Calculations on Cu2Fe2Ge4O13 (space group P21/m) with r2SCAN+U yield a bulk modulus B_0 of 96 GPa.
With r2SCAN, we obtain for SrIr2Ga3 (space group Cmcm) a bulk modulus B_0 of 112 GPa.
With r2SCAN, we obtain for Nb2CoIrSn2 (space group Pm) a bulk modulus B_0 of 176 GPa.
Calculations on FeV3O8 (space group Cm) with r2SCAN+U yield a bulk modulus B_0 of 155 GPa.